{"formula": "yttrium lutetium aluminum oxide (YLuAl2O6)", "sg": "P-3m1", "xc": "GGA-PBEsol", "harmonic mean of the directional hole effective masses [m₀]": 1.219}
{"formula": "Hf2Ir2Co2InAl", "sg": "P-4m2", "xc": "SCAN", "magnetic moment [μ_B/atom]": 0.25}